Simulation summary

hexagonal platinum disulphide (No. 186) was studied in r²SCAN+rVV10, where its lattice vibrational free energy at 50 K equals 47 meV per atom, its lattice vibrational free energy at 100 K equals 45 meV per atom, its lattice vibrational free energy at 200 K equals 33 meV per atom, its lattice vibrational free energy at 298 K equals 12 meV per atom, its lattice vibrational free energy at 600 K equals -93 meV per atom and its lattice vibrational free energy at 1000 K equals -289 meV per atom. Within r²SCAN, cubic Na4Ga3Ge3O12(BH4) (No. 218) is found to have a lattice vibrational free energy at 50 K of 95 meV per atom, a lattice vibrational free energy at 100 K of 93 meV per atom, a lattice vibrational free energy at 200 K of 83 meV per atom, a lattice vibrational free energy at 298 K of 67 meV per atom, a lattice vibrational free energy at 600 K of -15 meV per atom and a lattice vibrational free energy at 1000 K of -176 meV per atom. monoclinic BaNdInO4 (No. 14) was studied in r²SCAN, where its lattice vibrational free energy at 50 K equals 48 meV per atom, its lattice vibrational free energy at 100 K equals 45 meV per atom, its lattice vibrational free energy at 200 K equals 31 meV per atom, its lattice vibrational free energy at 298 K equals 8 meV per atom, its lattice vibrational free energy at 600 K equals -103 meV per atom and its lattice vibrational free energy at 1000 K equals -308 meV per atom. calcite-type VBO3 (R-3c) was studied in r²SCAN+U, where its lattice vibrational free energy at 50 K equals 104 meV per atom, its lattice vibrational free energy at 100 K equals 103 meV per atom, its lattice vibrational free energy at 200 K equals 99 meV per atom, its lattice vibrational free energy at 298 K equals 90 meV per atom, its lattice vibrational free energy at 600 K equals 31 meV per atom and its lattice vibrational free energy at 1000 K equals -96 meV per atom. Within r²SCAN, scheelite-type zirconium(IV) silicate is found to have a lattice vibrational free energy at 50 K of 89 meV per atom, a lattice vibrational free energy at 100 K of 89 meV per atom, a lattice vibrational free energy at 200 K of 84 meV per atom, a lattice vibrational free energy at 298 K of 73 meV per atom, a lattice vibrational free energy at 600 K of 9 meV per atom and a lattice vibrational free energy at 1000 K of -127 meV per atom. Within r²SCAN+rVV10, trigonal Zr5Te6 (No. 164) is found to have a lattice vibrational free energy at 50 K of 24 meV per atom, a lattice vibrational free energy at 100 K of 19 meV per atom, a lattice vibrational free energy at 200 K of -5 meV per atom, a lattice vibrational free energy at 298 K of -40 meV per atom, a lattice vibrational free energy at 600 K of -191 meV per atom and a lattice vibrational free energy at 1000 K of -451 meV per atom. Within r²SCAN+U, rhombohedral Sr9Ni7O21 (No. 167) is found to have a lattice vibrational free energy at 50 K of 61 meV per atom, a lattice vibrational free energy at 100 K of 59 meV per atom, a lattice vibrational free energy at 200 K of 49 meV per atom, a lattice vibrational free energy at 298 K of 31 meV per atom, a lattice vibrational free energy at 600 K of -62 meV per atom and a lattice vibrational free energy at 1000 K of -242 meV per atom. tetragonal Mg2B25 (No. 118) was studied in r²SCAN, where its lattice vibrational free energy at 50 K equals 124 meV per atom, its lattice vibrational free energy at 100 K equals 124 meV per atom, its lattice vibrational free energy at 200 K equals 122 meV per atom, its lattice vibrational free energy at 298 K equals 117 meV per atom, its lattice vibrational free energy at 600 K equals 78 meV per atom and its lattice vibrational free energy at 1000 K equals -21 meV per atom. Sr3Se2S (P-3m1) was studied in r²SCAN+rVV10, where its lattice vibrational free energy at 50 K equals 24 meV per atom, its lattice vibrational free energy at 100 K equals 20 meV per atom, its lattice vibrational free energy at 200 K equals -3 meV per atom, its lattice vibrational free energy at 298 K equals -37 meV per atom, its lattice vibrational free energy at 600 K equals -185 meV per atom and its lattice vibrational free energy at 1000 K equals -442 meV per atom. orthorhombic La3BS6 (No. 36) was studied in r²SCAN, where its lattice vibrational free energy at 50 K equals 41 meV per atom, its lattice vibrational free energy at 100 K equals 37 meV per atom, its lattice vibrational free energy at 200 K equals 21 meV per atom, its lattice vibrational free energy at 298 K equals -5 meV per atom, its lattice vibrational free energy at 600 K equals -127 meV per atom and its lattice vibrational free energy at 1000 K equals -346 meV per atom. Within r²SCAN, chalcopyrite cadmium silicon diarsenide (No. 122) is found to have a lattice vibrational free energy at 50 K of 36 meV per atom, a lattice vibrational free energy at 100 K of 31 meV per atom, a lattice vibrational free energy at 200 K of 12 meV per atom, a lattice vibrational free energy at 298 K of -18 meV per atom, a lattice vibrational free energy at 600 K of -150 meV per atom and a lattice vibrational free energy at 1000 K of -384 meV per atom. triclinic BaFe(SeO4)2 (No. 2) was studied in r²SCAN+U, where its lattice vibrational free energy at 50 K equals 69 meV per atom, its lattice vibrational free energy at 100 K equals 66 meV per atom, its lattice vibrational free energy at 200 K equals 54 meV per atom, its lattice vibrational free energy at 298 K equals 34 meV per atom, its lattice vibrational free energy at 600 K equals -61 meV per atom and its lattice vibrational free energy at 1000 K equals -242 meV per atom. Within r²SCAN+rVV10, monoclinic C10H10Br4MnN2 (No. 15) is found to have a lattice vibrational free energy at 50 K of 189 meV per atom, a lattice vibrational free energy at 100 K of 187 meV per atom, a lattice vibrational free energy at 200 K of 178 meV per atom, a lattice vibrational free energy at 298 K of 165 meV per atom, a lattice vibrational free energy at 600 K of 103 meV per atom and a lattice vibrational free energy at 1000 K of -19 meV per atom. orthorhombic ReO2Cl3 (No. 58) was studied in r²SCAN+rVV10, where its lattice vibrational free energy at 50 K equals 53 meV per atom, its lattice vibrational free energy at 100 K equals 48 meV per atom, its lattice vibrational free energy at 200 K equals 31 meV per atom, its lattice vibrational free energy at 298 K equals 4 meV per atom, its lattice vibrational free energy at 600 K equals -116 meV per atom and its lattice vibrational free energy at 1000 K equals -331 meV per atom. Within r²SCAN, trigonal CaSnRuO6 (No. 163) is found to have a lattice vibrational free energy at 50 K of 65 meV per atom, a lattice vibrational free energy at 100 K of 63 meV per atom, a lattice vibrational free energy at 200 K of 53 meV per atom, a lattice vibrational free energy at 298 K of 37 meV per atom, a lattice vibrational free energy at 600 K of -52 meV per atom and a lattice vibrational free energy at 1000 K of -224 meV per atom. Within r²SCAN, tetragonal Ca3BN3 (No. 123) is found to have a lattice vibrational free energy at 50 K of 74 meV per atom, a lattice vibrational free energy at 100 K of 73 meV per atom, a lattice vibrational free energy at 200 K of 65 meV per atom, a lattice vibrational free energy at 298 K of 48 meV per atom, a lattice vibrational free energy at 600 K of -37 meV per atom and a lattice vibrational free energy at 1000 K of -204 meV per atom. Fe2MoO4 (C2/m) was studied in r²SCAN+U, where its lattice vibrational free energy at 50 K equals 64 meV per atom, its lattice vibrational free energy at 100 K equals 63 meV per atom, its lattice vibrational free energy at 200 K equals 55 meV per atom, its lattice vibrational free energy at 298 K equals 40 meV per atom, its lattice vibrational free energy at 600 K equals -45 meV per atom and its lattice vibrational free energy at 1000 K equals -212 meV per atom. antifluorite dimagnesium germanide (No. 225) was studied in r²SCAN, where its lattice vibrational free energy at 50 K equals 36 meV per atom, its lattice vibrational free energy at 100 K equals 34 meV per atom, its lattice vibrational free energy at 200 K equals 19 meV per atom, its lattice vibrational free energy at 298 K equals -6 meV per atom, its lattice vibrational free energy at 600 K equals -125 meV per atom and its lattice vibrational free energy at 1000 K equals -343 meV per atom. Within r²SCAN, MgZnO2 (Pna21) is found to have a lattice vibrational free energy at 50 K of 67 meV per atom, a lattice vibrational free energy at 100 K of 66 meV per atom, a lattice vibrational free energy at 200 K of 58 meV per atom, a lattice vibrational free energy at 298 K of 42 meV per atom, a lattice vibrational free energy at 600 K of -40 meV per atom and a lattice vibrational free energy at 1000 K of -206 meV per atom. Within r²SCAN, orthorhombic calcium silicosulfate (No. 62) is found to have a lattice vibrational free energy at 50 K of 81 meV per atom, a lattice vibrational free energy at 100 K of 79 meV per atom, a lattice vibrational free energy at 200 K of 71 meV per atom, a lattice vibrational free energy at 298 K of 55 meV per atom, a lattice vibrational free energy at 600 K of -25 meV per atom and a lattice vibrational free energy at 1000 K of -184 meV per atom. orthorhombic Ag3SbTe4 (No. 31) was studied in r²SCAN+rVV10, where its lattice vibrational free energy at 50 K equals 15 meV per atom, its lattice vibrational free energy at 100 K equals 5 meV per atom, its lattice vibrational free energy at 200 K equals -29 meV per atom, its lattice vibrational free energy at 298 K equals -76 meV per atom, its lattice vibrational free energy at 600 K equals -262 meV per atom and its lattice vibrational free energy at 1000 K equals -569 meV per atom. trigonal Ba3Rh2HfO9 (No. 164) was studied in r²SCAN, where its lattice vibrational free energy at 50 K equals 52 meV per atom, its lattice vibrational free energy at 100 K equals 50 meV per atom, its lattice vibrational free energy at 200 K equals 38 meV per atom, its lattice vibrational free energy at 298 K equals 18 meV per atom, its lattice vibrational free energy at 600 K equals -85 meV per atom and its lattice vibrational free energy at 1000 K equals -278 meV per atom. Within r²SCAN, clinoenstatite (magnesium metasilicate) (No. 14) is found to have a lattice vibrational free energy at 50 K of 93 meV per atom, a lattice vibrational free energy at 100 K of 92 meV per atom, a lattice vibrational free energy at 200 K of 88 meV per atom, a lattice vibrational free energy at 298 K of 77 meV per atom, a lattice vibrational free energy at 600 K of 14 meV per atom and a lattice vibrational free energy at 1000 K of -121 meV per atom. Within r²SCAN, trigonal BaZnBe2(BO3)2F2 (No. 147) is found to have a lattice vibrational free energy at 50 K of 96 meV per atom, a lattice vibrational free energy at 100 K of 95 meV per atom, a lattice vibrational free energy at 200 K of 88 meV per atom, a lattice vibrational free energy at 298 K of 75 meV per atom, a lattice vibrational free energy at 600 K of 5 meV per atom and a lattice vibrational free energy at 1000 K of -138 meV per atom.